## InGaSeTe [P-3m1, trigonal]
PBE+D3(BJ) results
formation energy from the elements: -0.35 eV per atom